(NH4)2FeCl5·H2O in Pnma, #62 | r²SCAN+U+rVV10 | net magnetic moment: 0.00 μB/atom